We ran PBEsol on rescaled r2SCAN geometries on brittle cleavage on a (100) plane containing an interstitial oxygen layer in Cu (#225) (O coverage 3.92 atoms nm⁻² or 1 per 4 primitive 1×1 cells, no net cell charge, cleavage through a 1.79 Å interlayer gap) (remark: not checked against measurements) and found that its rigid ΔW_sep per O atom (doped minus pure crystal) is -1.70 eV, its peak cohesive stress in unrelaxed cleavage, approximated by the stress at r2SCAN's peak-stress opening is 18.6 GPa and its estimated change in peak cohesive stress (σ_max − σ_max,pure)/σ_max,pure at the r2SCAN peak-traction opening is -25.5 %.
We ran r2SCAN+rVV10 on r2SCAN geometries on brittle cleavage on a (111) plane containing an interstitial oxygen layer in Rh (#225) (O coverage 4.0 atoms nm⁻² or 1 per 4 primitive 1×1 cells, no net cell charge, cleavage through a 2.19 Å interlayer gap) (remark: not checked against measurements; r2SCAN probably overstates the clean faces' magnetism) and found that its rigid ΔW_sep per O atom (doped minus pure crystal) is -2.45 eV, its peak cohesive stress in unrelaxed cleavage, approximated by the stress at r2SCAN's peak-stress opening is 29.1 GPa and its estimated change in peak cohesive stress (σ_max − σ_max,pure)/σ_max,pure at the r2SCAN peak-traction opening is -21.5 %.